Formula; Space group; Case; Theory; Remark; Result; lab value
MgZn7Sc4Ti8Ta4O40; P2, no. 3; -; DFT-r2SCAN; -; enthalpy of formation -2.98 eV atom⁻¹; -
MgTi3C2N2; R-3m; -; DFT-r2SCAN; -; K0 237 GPa; -
cubic BaF2; -; -; DFT-r2SCAN; -; K0 61 GPa; bulk modulus 56.9 GPa (fluorite, single crystal, from stiffness constants)
Ca4Ge2S3; P-3m1; -; r²SCAN+rVV10; -; net magnetization 0.00 Bohr magnetons per atom; -
Ta35WN18; P1, no. 1; -; DFT-r2SCAN; -; net magnetization 0.00 Bohr magnetons per atom; -
CuI; Cmcm, no. 63; -; optB86b-vdW; -; enthalpy of formation -0.09 eV atom⁻¹; CuI (marshite, F-43m): formation enthalpy -67.8 kJ/mol (298 K)
Nb2W7C8O2; R3m, no. 160; -; DFT-r2SCAN; the magnetic order is undecided; net magnetization 0.00 Bohr magnetons per atom; -
MgMoN2; P-6m2, no. 187; -; DFT-r2SCAN; -; net magnetization 0.00 Bohr magnetons per atom; -
Ca3CdSe4; I4/mmm, no. 139; -; r²SCAN+rVV10; -; enthalpy of formation -1.90 eV atom⁻¹; -
Ti2Co3Si; R-3m, no. 166; -; DFT-r2SCAN; -; K0 223 GPa; -
Cr3SnC6SbTe2; P3m1; -; DFT-r2SCAN; -; "lowest plasma frequency ωp along any direction 0.04 eV; plasma frequency maximized over polarization directions 3.57 eV; plasma frequency for light polarized along a 3.57 eV; b-axis plasma frequency 3.57 eV; ħω_p,c 0.04 eV; root-mean-square band velocity at EF 5.21 10⁵ m/s"; -
Na3LaO3; R-3, no. 148; H_i center; the study of a defect in HSE06 (on r²SCAN+rVV10's structures); -; "HSE06 donor level of Hi below the conduction band minimum 0.98 eV; HSE06 defect acceptor level above the VBM 3.35 eV; HSE06 depth of the defect's deepest level from the nearer band edge 0.98 eV"; -
Heusler Co2MnGe(110) surface; -; slab: large; DFT-r2SCAN; -; N2 adsorption energy (r2SCAN) -0.77 eV; -
LuNi3B2; Cmmm; (023) surface, no spin; DFT-r2SCAN; -; surface energy γ 2.31 J/m^2; -
SrHf(AsO4)2; C2/m, no. 12; -; DFT-r2SCAN; -; "ρ_calc 5.07 g/cm^3; energy above the convex hull of competing phases 7 meV atom⁻¹; atomization energy per atom 5.45 eV atom⁻¹"; -
Ba3(CN2)2Te; Pnnm, no. 58; -; DFT-HSE06; -; mean atomic volume 24.4 A^3/atom; -